DFT results

pyrochlore scandium disilicate by derived from the study of a defect (r²SCAN, against HSE06's band edges), and from the study of self-trapping (r²SCAN, with the carrier's self-interaction removed) => cost of replacing a hole by a proton -0.49 eV
orthorhombic cesium molybdate, H in an interstitial position (H_i) by derived from the study of a defect (r²SCAN, against HSE06's band edges), and from the study of self-trapping (r²SCAN, with the carrier's self-interaction removed) => cost of replacing a hole by a proton -1.57 eV
DyNbO4 (I41/a) by derived from the study of a defect (r²SCAN, against HSE06's band edges), and from the study of self-trapping (r²SCAN, with the carrier's self-interaction removed) => cost of replacing a hole by a proton -1.41 eV
AlInO3 (P63/mmc) by derived from the study of a defect (r²SCAN, against HSE06's band edges), and from the study of self-trapping (r²SCAN, with the carrier's self-interaction removed) => cost of replacing a hole by a proton -0.68 eV
baddeleyite-type hafnium oxide by derived from the study of a defect (r²SCAN, against HSE06's band edges), and from the study of self-trapping (r²SCAN, with the carrier's self-interaction removed) => cost of replacing a hole by a proton -1.34 eV
BaSb2O6 (P-31m) by derived from the study of a defect (r²SCAN, against HSE06's band edges), and from the study of self-trapping (r²SCAN, with the carrier's self-interaction removed) => cost of replacing a hole by a proton -1.34 eV
O8Pb2Ti3 (C2/m), H in an interstitial position (H_i) by derived from the study of a defect (r²SCAN+rVV10, against HSE06's band edges), and from the study of self-trapping (r²SCAN+rVV10, with the carrier's self-interaction removed) => cost of replacing a hole by a proton -0.80 eV
pseudowollastonite-type strontium metasilicate, H in an interstitial position (H_i) by derived from the study of a defect (r²SCAN, against HSE06's band edges), and from the study of self-trapping (r²SCAN, with the carrier's self-interaction removed) => cost of replacing a hole by a proton -1.19 eV